Calculated properties

- Zr6CO2 (P-31m, #162): DFT-PBEsol C33 288.1 GPa, C44 59.76 GPa, Poisson's ratio from the Hill-averaged bulk and shear moduli 0.319, isotropic aggregate V_P 6.193 km s⁻¹, transverse wave speed c_T in a polycrystalline solid 3.193 km s⁻¹, Debye temperature from elastic wave velocities 424.2 K
- cubic boron arsenide (F-43m, #216), manganese-for-boron substitution, 1 in 27: PBEsol+U total magnetization of the cell 4 μB, maximum local spin moment 3.968 μB
- NbIr2Rh (P4/mmm), Ta substituting for Nb, 25% Ta: r2SCAN+SOC (remark: doubtful: the k-mesh, or the interpolation on it, may be too coarse) electronic density of states near the Fermi level (within about 0.4 eV) 0.416 states/eV per atom
- Cu2Ga2S3Te (C2, #5), arsenic-for-sulfur substitution (site 1 of 2), 1 in 12: TASK calculated occupied-unoccupied gap 0.000 eV
- Ir5Rh4 (I4/mmm), (001) surface, 3.8 Å film: vdW-DF E_vac − E_F 5.1 eV
- Mn2FeCoN4 (I-4), Cu substituting for Co, 1 in 4: DFT-PBEsol substitution energy E_sub 1.0 eV
- PdAl3 (100) surface (Pnma, #62), 16.8 Å film: DFT-HSE06 (remark: doubtful: it includes the strain energy of another functional's geometry) surface energy γ 1.5 J m⁻²
- TaSn3S2Se6 (P3m1, #156), neutral tantalum vacancy, 48-atom cell: r2SCAN+D3(BJ) mean outward relaxation of the nearest neighbours around the defect 0.053 Å, maximum atomic displacement in the host lattice 0.208 Å